| crystal | symmetry | system | functional | remark | result |
|---|---|---|---|---|---|
| Cl substituting for Co at the Σ3 (112)[1-10] symmetric tilt grain boundary in fluorite CoSi2 | - | substituting on the most open Co site, one solute atom per 1.04 nm² | r²SCAN | not checked against measurements | ΔE_seg from a substitutional site in bulk CoSi2 (negative = attractive) -0.07 eV |
| C-type yttrium sesquioxide | - | germanium–nitrogen defect pair (Ge(Y)–N(O)), charge -2, C1 symmetry | PBEsol at r2SCAN's lattice | - | N–Ge bond length at the defect 1.868 Å |
| MoN (molybdenum mononitride) | Pnma | iridium atom occupying a molybdenum lattice site (Ir(Mo)) | PBEsol on r2SCAN geometries | not checked against measurements; the perfect host can distort, which makes this less sure | solution energy of Ir relative to bulk Ir and bulk Mo 3.30 eV |
| wurtzite AlN with Zr on 6.25% of the cation sites and compensating vacancies on 2.08% of the cation sites | - | (0001) film at -3% biaxial strain, one quasi-random Al44Zr3N48 cell, uniform polarization reversal through the layered hexagonal structure | r2SCAN+rVV10 | not checked against measurements | ferroelectric switching barrier 552.5 meV per formula unit; energy of the switched state referenced to the as-built state, dopants staying on the same sites 0.1 meV per formula unit; switched charge density along c divided by two (P_s) 142.6 μC/cm² |
| OH-terminated m-ZrO2(-111) (4.5 bridging OH nm⁻²) | - | surface Zr atom (bonded to 6 O, and to C of the adsorbate; 1.8 Å below the adsorbate-free surface's top heavy atom) beside reacted CF2 (split into CHFO (with OH from the slab, on Zr) and F (on Zr)), coverage 0.75 per nm² | PBEsol ΔSCF on r2SCAN+rVV10 geometries | its lab check passed, but had no case like this; its calibration, in a metal, may not carry over; other products may be lower; less sure for a transition metal in a compound | Zr 3d5/2 core ionization energy (relative to the vacuum level of the surface with no adsorbate, calibrated using one experimental peak) 185.76 eV |
| coherent Si0.5Ge0.5/Si(001) heterostructure with Si0.5Ge0.5 strained to the substrate | - | Si atom (bonded to 4 Si at 2.35 to 2.63 Å; 2.1 Å from the defect's centre; 1.0 Å into the Si0.5Ge0.5 from the interface) at a Si vacancy (charge -2; 2.1 Å into the Si0.5Ge0.5 from the interface) in a stack | PBEsol ΔSCF on HSE06 geometries | atoms' shifts narrowly missed their lab check; one small model of the interface; the frozen core made Si's shifts 12% too large in test molecules | Si 2p chemical shift relative to the same atom in the absence of the defect -0.63 eV; Si 2p initial-state shift referenced to the same atom without the defect -0.41 eV; Si 2p chemical shift due to final-state effects, relative to the same atom in the defect-free system -0.22 eV |
| amorphous oxide of In and Ga in the atomic ratio 1:1 | - | O atom (bonded to 2 In and 2 Ga; 3.90 Å from the defect) at an O vacancy holding two H (charge +2; as one H on metal and a hydroxyl; the missing O was bonded to 2 In and 1 Ga; nearest metals Ga at 1.8 Å, In at 2.3 Å, In at 2.9 Å, In at 3.7 Å and Ga at 3.7 Å) | r²SCAN | not checked against measurements; a learned potential made the glass; without the cell's charged background, about 0.2 eV higher per unit of positive charge; with the core hole its sign may differ | initial-state O 1s core-level binding energy shift relative to the O average in the defect-free film 0.54 eV; initial-state ΔBE(O 1s) vs. the same atom without the defect 0.56 eV |
| a-InGaZnO (In:Ga:Zn = 1:2:1) | - | Ga atom (neighbours O at 1.78, 1.85, 1.86 and 2.10 Å; nearest metal Zn at 2.91 Å; 2.61 Å from the defect) at an O vacancy (charge +2; the missing O was bonded to 1 In, 1 Ga and 1 Zn; nearest metals In at 2.1 Å, Zn at 2.3 Å, Ga at 2.6 Å, Ga at 3.7 Å and Ga at 3.9 Å) | HSE06 on r2SCAN geometries | such values missed their lab check; a learned potential made the glass; the sign means little, as η is near 1 | ⁷¹Ga quadrupole coupling constant (C_Q) 38.2 MHz; electric field gradient asymmetry parameter 0.98 |
| amorphous phase of ZrSiO4 | - | reaction Zr-O + NH3 → Zr-NH2 + H-O of one molecule with one Zr-O bond, mean over 3 typical bonds | r2SCAN on r2SCAN+rVV10 geometries | the same calculation in r2SCAN+rVV10 missed its lab check on reaction energies; a learned potential made the glass; the search is unsure in glasses with a metal; at some sites the attacked bond doesn't fully break; at some sites it includes a lasting rearrangement of the glass | ΔE_r with respect to the isolated gas molecule and the empty glass host (exothermic if < 0) 1.20 eV |
| amorphous SiO2 with an amorphous Al2O3 overlayer | - | O atom (bonded to 1 H at 0.97 Å, 1 Si at 1.68 Å and 1 Al at 2.01 Å; bonded to the added H; 0.5 Å into the amorphous SiO2 from the interface) at an O vacancy with added 2 H (charge +4; 1.4 Å into the amorphous Al2O3 from the interface) in a stack | r2SCAN ΔSCF on HSE06 geometries | atoms' shifts narrowly missed their lab check; one small model of the interface; includes a wider rearrangement of the stack; an unsure alignment; the passivant doesn't stay bonded at the defect | O 1s chemical shift relative to the same atom in the absence of the defect 3.81 eV |
| gas-phase ligand-exchange reaction Mo(CH3)2F4 + Al(CH3)3 → Mo(CH3)3F3 + Al(CH3)2F | - | - | r2SCAN-D4//ωB97X-D3(BJ) | not checked against measurements | ΔH of reaction at 298 K -53.1 kJ/mol |
| (0001)-oriented α-Al2O3 with its surface hydroxylated to 15.3 bridging OH per nm² | - | C atom (in a molecule with no bond to the surface; bonded to 3 H and C; one of 4 alike) of intact adsorbed SiH2(NEt2)2, coverage 0.73 per nm² | r2SCAN on r2SCAN+rVV10 geometries | - | ground-state q_Bader(C) 0.02 e; net Bader charge of the core-ionized carbon atom, core-hole charge included -1.10 e; increase in the adsorbate's Bader electron population with the core hole (an overestimate of the charge transfer) 0.06; spread of initial-state C 1s binding-energy shifts over like sites (maximum minus minimum) 0.16 eV |
| rutile TiO2 | P42/mnm | Zn on Ti's site, net spin 1 μB at charge -1 and 0 μB at charge -2 | HISS | one charge is never the lowest (negative U); depends on the cell's size; from an extrapolated curve; such barriers missed their lab check, and real ones can be far lower | E_b (Marcus), electron capture, q = -1 0.41 eV |
| diamond cubic elemental silicon | - | bismuth–vacancy defect pair (Bi(Si)–V(Si)), charge +1, spin 1, about Cs symmetry, nucleus: Si with 3 Si at 2.34 to 2.36 Å and 1 Bi at 2.74 Å, 4.5 Å from the atom with the most spin, mean of 2 alike | PBEsol on HSE06 geometries | the ground state is unsure; not a gapped ground state in this method; the isotropic part lacks core polarization | ²⁹Si a_iso -19.4 MHz; ²⁹Si anisotropic hyperfine parameter b (with A∥ = a + 2b) -5.23 MHz |
| amorphous Ga2O3 | - | Ga atom (bonded to 4 O; 3.13 Å from the defect) at an O vacancy with one H 2.1 Å away (charge -1; as H on metal; the missing O was bonded to 3 Ga; the metals nearest to the vacant site are Ga at 1.4 Å, Ga at 1.6 Å, Ga at 2.2 Å, Ga at 3.2 Å and Ga at 3.6 Å) | LAK on r2SCAN geometries | such values missed their lab check; a learned potential made the glass; metals trap two of the electrons | ⁷¹Ga quadrupole coupling constant (C_Q) 30.5 MHz |
| Mo | Im-3m | ordered alloy with Be on 1 of 16 Mo sites, neutral Mo15Be cell of symmetry Pm-3m, in tension along [100], other stresses relaxed | PBEsol | - | true stress σ at a tensile strain of 1% 3.40 GPa; true stress σ at a tensile strain of 2.5% 8.13 GPa; true stress σ at a tensile strain of 5% 15.0 GPa; true stress σ at a tensile strain of 7.5% 20.5 GPa; true stress σ at a tensile strain of 10% 24.4 GPa; true stress σ at a tensile strain of 11.2% 25.2 GPa |
| amorphous oxide of In and Ga in the atomic ratio 3:1 | - | In atom (bonded to 5 O; 3.79 Å from the defect) at interstitial H (charge +1; as a hydroxyl; nearest metals Ga at 2.4 Å, In at 2.6 Å, In at 2.7 Å, In at 2.9 Å and In at 3.1 Å) | r²SCAN | such values missed their lab check, which had only other elements; a learned potential made the glass | ¹¹⁵In nuclear quadrupole coupling constant (C_Q) -122 MHz; electric field gradient asymmetry parameter 0.23 |
| A-lanthanum sesquioxide | - | silicon–zirconium defect pair (Si(La)–Zr(La)), charge +2, C1 but nearly Cs symmetry, local vibrational mode: the highest of 4 found about its light atoms, mainly a stretch of O-Si | r²SCAN | its lab check passed, but had no case like this | isotopic shift Δν in the harmonic approximation (³⁰Si relative to ²⁸Si at the Si atom of the defect) -13.9 cm-1; ¹⁶O → ¹⁸O isotope shift of the harmonic frequency for an O atom 1.64 Å from the defect Si atom -19.4 cm-1 |
| V_As + F near the Al2O3/In0.5Ga0.5As(001) interface with cation termination | - | 7.9 Å into the In0.5Ga0.5As from interface 1, the upper cation-terminated (001) face of In0.5Ga0.5As against Al2O3 | HISS | one site in one model; a metastable level in HSE06; the same calculation in HSE06 missed its lab check | +2/+1 trap level above the In0.5Ga0.5As valence band edge 0.81 eV; +1/0 trap level above the In0.5Ga0.5As valence band edge 0.19 eV |
| TiSi | Pnma | dissolved Cr, rich limits set by the pure elements or spontaneous vacancies, ignoring other compounds | r²SCAN | this method missed its lab check | equilibrium activation energy Q for diffusion via Ti vacancies in the Ti-rich limit, measured from its lowest-energy site 7.10 eV; equilibrium E_a for Ti-vacancy-assisted diffusion from the ground-state site, Si-rich 4.74 eV |
| the reaction N2H4* → 2 NH2* on Ir(211) precovered with 1.6 (EtCp) per nm² | - | 1.82 nm² cell | rev-vdW-DF2 | this method missed its lab check on clean surfaces' barriers | activation energy (E_a) relative to the adsorbed reactant state 0.18 eV; reverse activation barrier from the separately adsorbed products 2.66 eV |
| ferroelectric orthorhombic hafnium(IV) oxide | - | fluorine–yttrium defect pair (F(O)–Y(Hf)), charge +1, spin 1/2, on the O site with 3 Hf at a mean 2.10 Å, about C1 symmetry, nucleus: Hf with 7 O at 2.04 to 2.22 Å, 2.17 Å from the atom with the most spin | HSE06 | the electron may be partly the host's own | net spin within the atom's Voronoi cell -0.018 electrons; site-projected net spin of s character (PAW sphere) -0.001 electrons; spin-up minus spin-down p occupation in the atom's PAW sphere -0.001 electrons; d-projected spin magnetization within the atom's PAW sphere -0.018 electrons |
| oxygen interstitial defect in a-Ga-Zn-O, Ga/Zn = 2/1 | - | at a site where it rests at charge 0 as a peroxide ion, with O bonded to Ga at 1.95 Å, Zn at 2.03 Å, Ga at 2.03 Å, and O bonded to Ga at 1.99 Å, Zn at 2.22 Å | HSE06 (relaxed in HSE06) | a learned potential made the glass; not checked against measurements, and a related check on crystals missed; one site in one model; includes a lasting rearrangement of the glass; a lower form of another sort isn't counted | (-/2-) charge transition level below the CBM 2.43 eV; (-/2-) charge transition level above the VBM 0.81 eV |
| Ta substituting for Ru at the Σ3 (111)[1-10] symmetric tilt grain boundary in CsCl-type RuAl | - | 6.49 solute atoms per nm² | r2SCAN + Landauer transport | this method missed its lab check on pure metals' clean boundaries; may not be converged | RA_doped − RA_clean 2.2 fΩ m²; resistance-area product 3.71 fΩ m²; 1 − T̄ (T̄ = mean electron transmission probability) 83.7 %; specific Landauer conductance (per unit area) 0.2258 ×10¹⁵ S/m² |
| TiTaN2 (titanium tantalum nitride) | I4_1/amd | vacancy-mediated palladium diffusion on the nitrogen sublattice, an ordered alloy | r²SCAN | not checked against measurements; activation energies built on it missed their lab check | diffusion barrier along [010] 2.79 eV; upper bound on the migration barrier for three-dimensional diffusion 2.84 eV; peak energy of the highest impurity–vacancy exchange step, measured from the most strongly bound impurity–vacancy pair 1.74 eV |
| ordered ZnSe0.25S0.75 | P-43m | tungsten atom occupying a zinc lattice site (W(Zn)), an ordered alloy | HSE06 | - | E_ZPL (electron capture, initial charge +2) 1.60 eV; relaxation energy E_rel (electron capture, initial charge +2) 0.44 eV; average phonon energy ⟨ħω⟩ for electron trapping at a defect of charge +2 32 meV; Huang–Rhys factor (lower bound) for electron capture in the +2 charge state 13.5; classical electron capture barrier for charge state +2 0.77 eV; peak photon energy emitted if electron capture by the +2 charge state is radiative 1.16 eV |
| the reaction Nb(CH3)3Cl2* → Nb(CH3)3Cl* + Cl* on Si-terminated NbSi2(10-12) precovered with 3.3 N(CH3)2 per nm² | - | 1.53 nm² cell | harmonic transition-state theory on rev-vdW-DF2 | this method missed its lab check on clean surfaces' barriers; the layer rearranges into a higher form than its reference, and a lower one may exist; the surface itself rearranges; the search may have missed a lower arrangement of the layer; may be too fast, as any rise to the separated fragments isn't counted | log10(k_1/s⁻¹), forward step, T = 200 °C 11.2; log10(k_1/s⁻¹), forward step, T = 300 °C 11.8; log10(k_1/s⁻¹), forward step, T = 400 °C 12.3 |
| otherwise H-covered Ge(001)-2×1 | - | reaction SbH3(g) → SbH2* + H* (dissociative adsorption; SbH2 goes to the Sn atom and H to the Ge atom) at the two atoms of one dimer (bare Ge and bare Sn), 2.56 nm² cell | transition-state theory on HSE06-D3(BJ)//r2SCAN+rVV10 | r2SCAN+rVV10 missed its lab check on barriers; one fragment hasn't reached its own site | log10(rate/s⁻¹) per free site from the gas at 1 Torr, 500 °C 4.5; log10 of the rate constant in s⁻¹ from the adsorbed state at 300 °C 7.4; log10 of the rate constant in s⁻¹ from the adsorbed state at 400 °C 8.1; log10 of the rate constant in s⁻¹ from the adsorbed state at 500 °C 8.7 |
| amorphous oxide of In and Zn in the atomic ratio 1:5 | - | O atom (bonded to 1 In and 3 Zn; to 2 In and 2 Zn without the defect; 3.94 Å from the defect) at interstitial H (charge -1; as H on metal; nearest metals Zn at 1.7 Å, In at 1.9 Å, In at 2.8 Å, Zn at 2.8 Å and Zn at 2.9 Å) | LAK on r2SCAN geometries | such values missed their lab check; a learned potential made the glass; usually not the lowest form at this charge | ¹⁷O NMR quadrupolar coupling parameter C_Q -1.18 MHz |
| single water molecule incorporated molecularly or as two hydroxyl groups in amorphous indium gallium zinc oxide (In:Ga:Zn = 1:1:2) | - | Fermi level at the conduction band minimum, against water vapour | DD-PBE0 | a learned potential made the glass; not checked against measurements, and a related check on crystals missed; without dispersion | std. dev. of E_form over void-side sites for two hydroxyls at q = 0 0.36 eV |
| free-standing TiO2(110) thin film (rutile, P42/mnm, 6 cation layers) | - | 2×1 cell, bare, doped with 2 La for Ti and 1 O vacancy per 38 Å² cell, dopants in the middle layers | LDA on r2SCAN+rVV10 geometries | not checked against measurements | solution energy (taking up hexagonal La2O3 and giving off rutile TiO2) 0.628 eV per La; vacuum-level step change abs(ΔE_vac(doped) − ΔE_vac(undoped)) 0.52 eV |
| 4H-carborundum | - | carbon–scandium defect pair (C(Si)–Sc(Si)), 4H polytype, charge -1, C1 symmetry, atom: the defect's C, with 4 C as neighbours | r²SCAN | - | maximum eigenvalue of the atom's 3×3 on-site Hessian block (all other atoms frozen) 24.6 eV/Å²; on-site force constant along the intermediate principal axis (all other atoms fixed) 19.9 eV/Å²; smallest eigenvalue of the on-site force-constant matrix with all other atoms held fixed 19.5 eV/Å² |